Computed values

Formula; Case; Theory; Remark; ¹⁷O quadrupole coupling constant (C_Q) [MHz]
melt-quenched amorphous InGaZnO₄ (quench rate 3 K/ps); "O atom (bonded to 3 Ga; 3.29 Å from the defect) at an O vacancy holding one H (charge -1; as H on metal; the missing O was bonded to 2 In and 1 Zn; nearest metals Zn at 1.4 Å, Ga at 1.5 Å, In at 2.4 Å, Zn at 2.9 Å and Zn at 3.5 Å)"; HSE06 on r²SCAN geometries; "such values missed their lab check; a learned potential made the glass; metals trap two of the electrons, and in HSE06 such forms are almost never as stable as charge +1"; 5.21